1. the reaction Ni(cyclo[CCHCHCHCH])(NO)* → Ni(NO)* + cyclo[CCHCHCHCH]* on Al-terminated NiAl(100): RPBE//rev-vdW-DF2 (remark: this method puts whole depositions too far uphill; an adsorbate's ring lies on the surface, and has nearly left its metal) surface reaction energy ΔE, each adsorbate in its own cell -0.25 eV
2. dissociation of adsorbed CH$_{3}$I into adsorbed CH$_{3}$ and adsorbed I on the Si-terminated (021) surface of ZrSi$_{2}$ (c < a < b setting): rev-vdW-DF2 (remark: not checked against measurements) surface reaction energy ΔE, each adsorbate in its own cell -2.17 eV
3. surface reaction Ta(CH$_{3}$)$_{2}$(NH$_{2}$)Cl$_{2}$(ads) + H(ads) → Ta(CH$_{3}$)(NH$_{2}$)Cl$_{2}$(ads) + CH$_{4}$(ads) on N-terminated ε-TaN(10$\bar{1}$1): RPBE//rev-vdW-DF2 (remark: this method puts whole depositions too far uphill; a bond is so stretched that an adsorbate may be little more than its pieces) surface reaction energy ΔE, each adsorbate in its own cell -0.29 eV
4. chlorine-covered rutile TiO$_{2}$(110) with 2.6 on-top and 2.6 bridge-site Cl atoms per nm², etch step *TiCl2 + *O + HF(g) + HF(g) → *TiCl2-F + *O-H + HF(g), where F is shared with Ti (HF splitting its H-F bond over TiCl2 and O, with a second HF as the proton's relay), site containing one Ti center with initial ligands O (1.83, 1.84, 1.96, 2.01 Å) and Cl (2.47, 2.50 Å), 1.15 nm² slab cell: rev-vdW-DF2//r2SCAN+rVV10 (remark: not checked against measurements; includes the strain of a crowded layer; other bonds change too; sensitive to the slab's thickness; the product isn't quite the equation's) energy change of reaction, separated reactants to products after desorption -0.45 eV, energy change from the separated reactants to the products as adsorbed, desorption not included -1.34 eV, desorption energy (E$_{des}$) of the gas-phase product 0.89 eV
5. reaction CF* → C* + F* on Ru(0001) precovered with 3.9 CN per nm², cell cross-section 1.02 nm^2: RPBE//rev-vdW-DF2 (remark: not checked against measurements) surface reaction energy ΔE, each adsorbate in its own cell 0.34 eV
6. H-covered AlN(0001), reaction GaCl(g) + H* → GaHCl* (insertion in a surface bond) at a surface Al atom, H on three top atoms in four, 1.00 nm² cell: HSE06-D3(BJ)//r2SCAN+rVV10 (remark: not checked against measurements; other bonds change too) reaction energy from separated reactants to product -2.57 eV
7. β-Si3N4(10-10) with 4.5 NH2 and 4.5 NH per nm², etch step (*N)3Si(NH2) + HF(g) + HF(g) → (*N)3SiF + HF(g) + NH3(g) (HF replacing NH2, with a second HF as the proton's relay), 1.32 nm² cell: HSE06-D3(BJ)//r2SCAN+rVV10 (remark: not checked against measurements) ΣE(isolated products) − ΣE(isolated reactants) -1.01 eV, energy of reaction from infinitely separated reactants to surface-bound products prior to desorption -1.79 eV, total desorption energy of the two gaseous products 0.78 eV
8. Rh(CH$_{2}$CHCH$_{2}$)(CO)$_{2}$* dissociation into Rh(CO)$_{2}$* and CH$_{2}$CHCH$_{2}$* on Rh(100): r2SCAN+rVV10//rev-vdW-DF2 (remark: this method puts whole depositions too far uphill) surface reaction energy ΔE, each adsorbate in its own cell -0.38 eV
9. hydroxylated monoclinic HfO2(-111), with 2.3 terminal OH and 2.3 bridging OH per nm², reaction O-H* + O-SiH2(NEt2)* → (O)2SiH2* + HNEt2 (later ligand exchange; following O-H* + SiH2(NEt2)2 → O-SiH2(NEt2)* + HNEt2; the grafted Si is bonded to one O of the surface), 1.31 nm² cell: r2SCAN+rVV10 (remark: not checked against measurements) reaction energy to the separated products, at the best site found 0.67 eV
10. *Al(CH$_{2}$CHCH$_{2}$)I$_{2}$ → *AlI$_{2}$ + *CH$_{2}$CHCH$_{2}$ on the Al-terminated (10$\bar{1}$1) facet of Ni$_{2}$Al$_{3}$: optB88-vdW//rev-vdW-DF2 (remark: this method puts whole depositions too far uphill) surface reaction energy ΔE, each adsorbate in its own cell -0.11 eV
11. hydroxylated rutile SnO$_{2}$(110) at terminal and bridging OH coverages of 4.7 and 4.7 per nm², reaction O-H* + O-SnI3* → (O)2SnI2* + HI (later ligand exchange; following O-H* + SnI4 → O-SnI3* + HI; the grafted Sn is bonded to one O and one OH of the surface), periodic surface cell, 1.29 nm²: HSE06-D3(BJ)//r2SCAN+rVV10 (remark: not checked against measurements; sensitive to the slab's thickness) net reaction energy to the desorbed, separated products 1.57 eV, E$_{rxn}$, adsorbed final state, no desorption 1.19 eV, E$_{des}$ of the gaseous product 0.39 eV
12. the reaction Mo(Cp)* → Mo(cyclo[CCHCHCHCH])* + H* on Mo/Si-terminated tetragonal MoSi2(110): r2SCAN+rVV10//rev-vdW-DF2 (remark: this method puts whole depositions too far uphill) surface reaction energy ΔE, each adsorbate in its own cell 0.40 eV
13. reaction CoO(EtCp)* → Co(EtCp)* + O* on Co(0001): optB88-vdW//rev-vdW-DF2 (remark: this method puts whole depositions too far uphill) surface reaction energy ΔE, each adsorbate in its own cell 0.06 eV
14. α-cristobalite SiO$_{2}$(101) surface with a single-silanol density of 4.9 nm⁻², reaction O-SnMe(NMe2)2* + O3 → O-Sn(NMe2)2(OOOMe)* (oxidant's insertion; following O-H* + SnMe(NMe2)3 → O-SnMe(NMe2)2* + HNMe2; the grafted Sn is bonded to one O of the surface), periodic surface cell, 1.63 nm²: RPBE//r2SCAN+rVV10 (remark: not checked against measurements) reaction energy from separated reactants to product -1.36 eV
15. reaction Sc(CH3C(O)CHC(CH2)O)(acac)* → Sc(acac)* + CH3C(O)CHC(CH2)O* on Sc/Si-terminated ScSi(010) (axes c < a < b), acac: acetylacetonate: rev-vdW-DF2 (remark: this method puts whole depositions too far uphill) surface reaction energy ΔE, each adsorbate in its own cell 1.77 eV
16. reaction of adsorbed cyclo[CCH$_{2}$CH$_{2}$CHCHCHCH$_{2}$CH] with adsorbed O to adsorbed cyclo[CCH$_{2}$CH$_{2}$CCHCH$_{2}$CHCH] and OH on Ir(100): rev-vdW-DF2 (remark: not checked against measurements) surface reaction energy ΔE, each adsorbate in its own cell -0.38 eV
17. Al(CH$_{3}$CH(CH$_{2}$)CH$_{3}$)F* → AlF* + CH$_{3}$CH(CH$_{2}$)CH$_{3}$* on the Al-terminated D0_23-ZrAl$_{3}$(110) surface: rev-vdW-DF2 (remark: this method puts whole depositions too far uphill) surface reaction energy ΔE, each adsorbate in its own cell 0.56 eV
18. elementary step *WBr₅ + *AlH₂ → *WBr₄ + *AlH₂Br on the W(110) surface: rev-vdW-DF2 (remark: this method puts whole depositions too far uphill) surface reaction energy ΔE, each adsorbate in its own cell -0.94 eV
19. reaction Hf(N(CH3)2)(NH3)(Cp)* → Hf(N(CH3)2)(NH2)(Cp)* + H* on Hf/N-terminated HfN(100): r2SCAN+rVV10//rev-vdW-DF2 (remark: this method puts whole depositions too far uphill) surface reaction energy ΔE, each adsorbate in its own cell -2.05 eV
20. amorphous Ga2O3, reaction Ga-O + HBr → Ga-Br + H-O of one molecule with one Ga-O bond, at one 1.96 Å bond picked for a low transition state, with the attacked Ga bonded to 5 O, and the leaving O to 3 Ga at angles of 95° and 106° to the bond: PBE0-D3(BJ) on r2SCAN+rVV10 geometries (remark: the same calculation in r2SCAN+rVV10 missed its lab check on reaction energies; a learned potential made the glass; other bonds change too; the search is unsure in glasses with a metal; the molecule falls apart with no barrier; includes a lasting rearrangement of the glass) Δ$_{r}$E relative to the infinitely separated molecule and glass, negative if exoergic -0.92 eV
21. SiHCl$_{3}$(ads) → SiHCl$_{2}$(ads) + Cl(ads) on C54 TiSi$_{2}$(111) (Si termination, N(CH$_{3}$)$_{2}$ precoverage 3.7 nm⁻²), cell cross-section 1.36 nm^2: optB88-vdW//rev-vdW-DF2 (remark: not checked against measurements; the layer rearranges into a higher form than its reference, and a lower one may exist) surface reaction energy ΔE, each adsorbate in its own cell -0.34 eV
22. organosilica glass (SiCOH) with Si:CH3 = 3:1 (model composition Si$_{30}$C$_{10}$O$_{55}$H$_{30}$), reaction Si-CH3 + HBr → Si-Br + CH4 of one molecule with one Si-CH3 bond, attack on Si bonded to 3 O and 1 C, cleaving one 1.83 Å bond to C that carries 3 H and 1 Si, at 110°, 110° and 112° to that bond, site chosen for low TS energy: r2SCAN+rVV10 (remark: this method missed its lab check on reaction energies; the glass is a bond-switching model) E(reacted glass) + E(gas-phase by-product) − E(pristine glass) − E(gas-phase reactant) -0.92 eV
23. (000$\bar{1}$) face of 4H-SiC with a monolayer of H, one on each top C atom, etch step (*Si)3CH + F(g) → (*Si)3C• + HF(g) (F• taking H), 0.98 nm^2 surface supercell: RPBE//r2SCAN+rVV10 (remark: not checked against measurements; on the hexagonally stacked one of this polytype's two terraces) energy change of reaction, separated reactants to products after desorption -1.72 eV, energy change from the separated reactants to the products as adsorbed, desorption not included -1.98 eV, desorption energy (E$_{des}$) of the gas-phase product 0.27 eV
24. H-covered Si(001)-2×1 with rebonded SB steps, reaction H* + H* → H2(g) (recombinative desorption) at the two atoms of the upper terrace's last dimer (Si-H and Ge-H), periodic surface cell, 4.73 nm²: rev-vdW-DF2//r2SCAN+rVV10 (remark: not checked against measurements) net reaction energy to the desorbed, separated products 1.48 eV, E$_{rxn}$, adsorbed final state, no desorption 1.42 eV, E$_{des}$ of the gaseous product 0.06 eV
25. (100)-oriented β-ZrF$_{4}$ surface, ligand transfer F* + Al(CH3)3 → CH3* + AlF(CH3)2, which hands CH3 to a top Zr atom (originally bonded to 6 F; already with 1 CH3 in place of as many F), 1.54 nm^2 surface supercell: rev-vdW-DF2//r2SCAN+rVV10 (remark: not checked against measurements; the product has a lower form) reaction energy from the most stable bound state found to the separated products 1.83 eV
26. reaction CuCl* + H* → Cu* + HCl* on Al-terminated θ-CuAl2(001) precovered with 19.2 H per nm², cell cross-section 1.46 nm^2: rev-vdW-DF2 (remark: this method puts whole depositions too far uphill) surface reaction energy ΔE, each adsorbate in its own cell 1.31 eV
27. surface reaction CH$_{3}$NC(CH$_{3}$)(O)O_ads → CH$_{3}$NC(CH$_{3}$)O_ads + O_ads on single-crystal Cu(111): rev-vdW-DF2 (remark: not checked against measurements) surface reaction energy ΔE, each adsorbate in its own cell -1.14 eV
28. glassy GeO$_{2}$, reaction Ge-O + HBr → Ge-Br + H-O of one molecule with one Ge-O bond, attack on the Ge of an GeO4 unit at one 1.74 Å bond chosen for a low saddle point, leaving O shared by 2 Ge with a bridging angle of 131°: r2SCAN on r2SCAN+rVV10 geometries (remark: the same calculation in r2SCAN+rVV10 missed its lab check on reaction energies; a learned potential made the glass; the attacked bond doesn't fully break) Δ$_{r}$E relative to the infinitely separated molecule and glass, negative if exoergic -0.03 eV
29. reaction Ru(Me-amd)2(CO)* → Ru(Me-amd)2* + CO* on Al/Ru-terminated RuAl(110), Me-amd: N,N'-dimethylacetamidinate: RPBE//rev-vdW-DF2 (remark: this method puts whole depositions too far uphill) surface reaction energy ΔE, each adsorbate in its own cell -1.15 eV
30. reaction Al(CH3CH(CH2)CH3)2(Me-amd)* → Al(CH3CH(CH2)CH3)2* + Me-amd* on Al/Cu-terminated η2-CuAl(001) (axes b < c < a), Me-amd: N,N'-dimethylacetamidinate: optB88-vdW//rev-vdW-DF2 (remark: this method puts whole depositions too far uphill) surface reaction energy ΔE, each adsorbate in its own cell -0.15 eV
31. amorphous Si2N2O with 1.7 NH2, 3.4 OH and 3.4 NH per nm², etch step (*NH)2(*O)Si(OH) + HF(g) + NH3(g) → (*NH)2SiF(OH) + *OH + NH3(g) (HF breaking the Si-O back bond, with NH3 as the proton's relay), at the Si that starts bonded to O at 1.62, O at 1.66, N at 1.70 and N at 1.73 Å, whose 1.66 Å bond breaks, 1.18 nm² cell: RPBE//r2SCAN+rVV10 (remark: not checked against measurements; its edge-sharing tetrahedra may be unusually reactive; one patch of a glass that a learned potential made; one site of one small amorphous model; the surface is metastable, as it has a lower form) ΣE(isolated products) − ΣE(isolated reactants) -0.58 eV, energy of reaction from infinitely separated reactants to surface-bound products prior to desorption -0.68 eV, desorption energy of the gas-phase product 0.09 eV
32. β2(2×4) reconstruction of otherwise bare GaAs(001), reaction AsHC(CH3)3* → AsH* + H* + CH2C(CH3)2(g) (β-hydride elimination; the group's β H atom goes to a surface Ga atom that is two bonds from its site) at a threefold atom at the trench's edge and the dimer atom that it bears (Ga-AsHC(CH3)3 and As-H), periodic surface cell, 2.55 nm²: RPBE//r2SCAN+rVV10 (remark: not checked against measurements; the reference surface relaxed to a lower form) net reaction energy to the desorbed, separated products 1.29 eV, E$_{rxn}$, adsorbed final state, no desorption 1.44 eV, E$_{des}$ of the gaseous product -0.14 eV